rhombohedral SrBaPI (R3m) by DFT (LDA) → V/N 34 Å³ per atom
orthorhombic Al2PdY (Cmcm) by DFT-r2SCAN → electron-phonon coupling parameter 0.315, conduction-electron mean free path at 300 K 7.465 nm